Calculated properties

Task: estimate the GGA-PBEsol result for TiCrCo$_2$Si$_2$ (space group Pmn2$_1$).
Answer: volumetric mass density 6.33 g/cm³, energy above the convex hull of competing phases 52 meV atom⁻¹ and total density of states (TDOS) at E$_F$ 0.57 per eV per atom

Q: What does r2SCAN meta-GGA give for TlAl$_7$Cr$_8$Sb$_8$O$_{48}$ (space group Cmm2)?
A: The volumetric mass density is 5.79 g/cm³, the energy above the convex hull of competing phases is 56 meV atom⁻¹ and the E$_{coh}$ is 5.08 eV per atom.

Task: estimate the r2SCAN+U result for Sr$_{16}$BeCr$_7$W$_8$O$_{48}$ (space group I4/m).
Answer: volumetric mass density 6.93 g/cm³ and energy above the convex hull of competing phases 33 meV atom⁻¹

Task: estimate the r2SCAN meta-GGA result for SrB$_2$S$_4$ (space group Cccm).
Answer: volumetric mass density 2.87 g/cm³, energy above the convex hull of competing phases -18 meV atom⁻¹ and E$_{coh}$ 4.81 eV per atom

Task: estimate the r2SCAN meta-GGA result for Pr$_4$Y$_3$Ni$_3$ (space group P6$_3$mc).
Answer: volumetric mass density 6.36 g/cm³, energy above the convex hull of competing phases 59 meV atom⁻¹ and total density of states (TDOS) at E$_F$ 1.04 per eV per atom

Task: estimate the r2SCAN+rVV10 result for Y$_5$GaS$_4$ (space group Cmcm).
Answer: volumetric mass density 4.98 g/cm³, energy above the convex hull of competing phases 33 meV atom⁻¹, E$_{coh}$ 5.70 eV per atom and total density of states (TDOS) at E$_F$ 0.48 per eV per atom

Task: estimate the r2SCAN meta-GGA result for HfRu$_3$ (space group Cmcm).
Answer: volumetric mass density 12.64 g/cm³, energy above the convex hull of competing phases 353 meV atom⁻¹, E$_{coh}$ 6.39 eV per atom and total density of states (TDOS) at E$_F$ 0.89 per eV per atom

Q: What does GGA-PBEsol give for LaNiC$_2$ (space group Amm2)?
A: The volumetric mass density is 6.82 g/cm³ and the total density of states (TDOS) at E$_F$ is 0.54 per eV per atom.

Q: What does r2SCAN meta-GGA give for ThAl4C4 (space group I4)?
A: The volumetric mass density is 5.71 g/cm³ and the E$_{coh}$ is 5.97 eV per atom.

Task: estimate the GGA-PBEsol result for NaSiTe$_2$ (space group P$\bar{4}$2$_1$c).
Answer: volumetric mass density 3.90 g/cm³ and energy above the convex hull of competing phases 49 meV atom⁻¹

Q: What does r2SCAN+rVV10 give for PbO (space group Pnma)?
A: The volumetric mass density is 9.87 g/cm³, the energy above the convex hull of competing phases is 35 meV atom⁻¹ and the E$_{coh}$ is 4.21 eV per atom.
As measured, PbO (phase not stated) has a cohesive energy of 662 kJ/mol (heats of formation). As measured, PbO (red, tetragonal (litharge), P4/nmm) has a density of 9.35 g/cm³ (303 K, X-ray).

Q: What does r2SCAN+rVV10 give for YVO4 (space group I41/amd)?
A: The volumetric mass density is 4.28 g/cm³, the energy above the convex hull of competing phases is -192 meV atom⁻¹ and the E$_{coh}$ is 6.78 eV per atom.
Experiment gives YVO4 (I41/amd) a density of 4.25 g/cm³ (zircon type, synthetic).